DFT results

When the reaction B-N + NH3 → B-NH2 + H-N of one molecule with one B-N bond in sp²-bonded amorphous BN (at one 1.51 Å bond picked for a low transition state and for a low product, with the attacked B bonded to 3 N, and the leaving N to 3 B at angles of 105° and 135° to the bond, in the product) is calculated with r2SCAN+rVV10 (remark: the glass is a bond-switching model), the r(B_attacked–N_leaving) is 3.21 angstrom, the internuclear distance r between the attacked boron and the nitrogen of the attacking molecule is 1.40 angstrom, the separation between the incoming molecule's N and the transferred H is 3.86 angstrom and the N(leaving)–H(transferred) distance is 1.01 angstrom.
When the reaction B-N + H2O → B-OH + H-N of one molecule with one B-N bond in amorphous SiBCN containing 8 atomic percent hydrogen (modeled as Si₂₈B₂₄N₅₄C₈H₁₀) (at one 1.46 Å bond picked for a low transition state, with the attacked B bonded to 2 N and 1 C, and the leaving N to 1 B and 2 Si at angles of 109° and 114° to the bond, with the molecule beside it, before it reacts) is calculated with r2SCAN+rVV10 (remark: the glass is a bond-switching model), the r(B_attacked–N_leaving) is 1.48 angstrom, the internuclear distance r between the attacked boron and the oxygen of the attacking molecule is 3.33 angstrom, the separation between the incoming molecule's O and the transferred H is 0.97 angstrom and the N(leaving)–H(transferred) distance is 3.41 angstrom.